[PBEsol+SOC] orthorhombic GdOF in Cmme, no. 67: magnetization M = 0.00 Bohr magnetons per atom
[EV93] monoclinic AmI2 in P21/c, no. 14: magnetization M = 2.33 Bohr magnetons per atom